MoSTe, Bi_Te in a sheet, site fraction 1/12
functional: HSE06
remark: doubtful
total magnetization of the cell: 1 μ_B

marcasite FeS2, neutral S_Fe, (001)-oriented, in-plane biaxial strain of +2%, supercell size 24 atoms
functional: PBE
remark: doubtful: the moment doesn't fit the electron count, so bands are partly filled on this k-mesh
total magnetization of the cell: 1.149 μ_B
maximum atom-resolved spin moment: 0.180 μ_B

hexagonal CdS, neutral V_Cd, supercell size: 36 atoms
functional: PBE
remark: doubtful: the moment doesn't fit the electron count, so bands are partly filled on this k-mesh
total magnetization of the cell: 0.696 μ_B
maximum atom-resolved spin moment: 0.084 μ_B

Sn3Si3N8 in Pm, Al substituting for Si (site 1 of 3), 1 in 6
functional: r2SCAN
total magnetization of the cell: 1 μ_B
maximum atom-resolved spin moment: 0.182 μ_B

W2MoS6, Bi substituting for W (site 1 of 2) in a sheet, 25% Bi
functional: PBEsol
remark: doubtful
total magnetization of the cell: 0.166 μ_B
maximum atom-resolved spin moment: 0.054 μ_B

CaRh2O4 in #227, F_O, x_F = 6.25%
functional: PW91
total magnetization of the cell: 0.988 μ_B
maximum atom-resolved spin moment: 0.307 μ_B

GeSi2N4 in I-42d, neutral Si vacancy, 28-atom cell
functional: PBE
total magnetization of the cell: 4 μ_B
maximum atom-resolved spin moment: 0.471 μ_B

TiO2 in #152, N_O, site fraction 1/18
functional: PBE
total magnetization of the cell: 1 μ_B
maximum atom-resolved spin moment: 0.561 μ_B

beta-Si3N4 in #176, Ga_Si, site fraction 1/12
functional: PBE+D3
remark: doubtful: the moment doesn't fit the electron count, so bands are partly filled on this k-mesh
total magnetization of the cell: 0.726 μ_B
maximum atom-resolved spin moment: 0.183 μ_B

YLuSe2F2 in #166, Hf_Lu, site fraction 1/4
functional: PBE
remark: doubtful
total magnetization of the cell: 0.100 μ_B
maximum atom-resolved spin moment: 0.028 μ_B

beta-Ge3N4 in P63/m, neutral Ge vacancy, 28-atom cell
functional: PBEsol
total magnetization of the cell: 4 μ_B

PbFe2ZrO6 in #146, Ca_Pb, site fraction 1/4
functional: PBE
total magnetization of the cell: 0.000 μ_B
maximum atom-resolved spin moment: 3.738 μ_B

cubic antiperovskite Na3OCl, neutral V_Na, supercell size: 35 atoms
functional: PBEsol
total magnetization of the cell: 1 μ_B
maximum atom-resolved spin moment: 0.312 μ_B

WMoS2Se2 in #8, neutral S_W, supercell size: 36 atoms
functional: PBE
remark: doubtful
total magnetization of the cell: 0.000 μ_B

CdAl4O7 in #15, Hg_Al (site 2 of 2), x_Hg = 12.5%
functional: r2SCAN
total magnetization of the cell: 1 μ_B
maximum atom-resolved spin moment: 0.187 μ_B

ordered WS1.5Se0.5 in #12, Bi_W (next to 4 S and 2 Se), site fraction 1/8
functional: LDA
remark: doubtful
total magnetization of the cell: 0.001 μ_B
maximum atom-resolved spin moment: 0.000 μ_B

ordered Sn0.1Si0.9 in #8, neutral V_Si (site 8 of 9), supercell size: 30 atoms
functional: PBE
remark: doubtful: the moment doesn't fit the electron count, so bands are partly filled on this k-mesh
total magnetization of the cell: 0.666 μ_B
maximum atom-resolved spin moment: 0.092 μ_B

ordered Sn0.5Ge0.5C in #156, Sb_Ge (site 1 of 2), x_Sb = 25%
functional: PBE
remark: doubtful
total magnetization of the cell: 0.183 μ_B
maximum atom-resolved spin moment: 0.021 μ_B

Mg2Cd4Se3Te3 in #156, Sb_Cd (site 2 of 4), site fraction 1/12
functional: PBEsol
remark: doubtful: the moment doesn't fit the electron count, so bands are partly filled on this k-mesh
total magnetization of the cell: 0.778 μ_B
maximum atom-resolved spin moment: 0.186 μ_B

scheelite-type CaSeO4, neutral V_Ca, supercell size: 24 atoms
functional: PBEsol
total magnetization of the cell: 2 μ_B
maximum atom-resolved spin moment: 0.196 μ_B

orthorhombic CaCl2 in #58, Te_Cl, site fraction 1/16
functional: PBEsol
total magnetization of the cell: 1 μ_B
maximum atom-resolved spin moment: 0.435 μ_B

rock-salt SrTe in #225, As_Te, site fraction 1/16
functional: PBE
remark: doubtful
total magnetization of the cell: 0.250 μ_B
maximum atom-resolved spin moment: 0.129 μ_B

In2Ga2AsSb3 in #1, neutral V_Ga (next to 4 Sb), supercell size: 32 atoms
functional: r2SCAN
remark: doubtful: the moment doesn't fit the electron count, so bands are partly filled on this k-mesh
total magnetization of the cell: 0.500 μ_B
maximum atom-resolved spin moment: 0.157 μ_B

vacancy-ordered double perovskite Cs2SnCl6 in #225, Cr_Sn, site fraction 1/4
functional: r²SCAN+rVV10
total magnetization of the cell: 2 μ_B
maximum atom-resolved spin moment: 2.094 μ_B